Simulation summary

| formula | symmetry | functional | ΔH_f [eV/atom] |
|---|---|---|---|
| La4AuSn | P21/m | DFT (r2SCAN) | -0.6 |
| F₆PbRb₂Zn | Fm3̄m | DFT (r2SCAN) | -2.7 |